Computed values

CoSc2S4 [Fd-3m] | r²SCAN | shear modulus: 36 GPa | Young's modulus: 94 GPa
Al1 O5 W1 [Pc] | r²SCAN+rVV10 | volume: 11.2 Å³/atom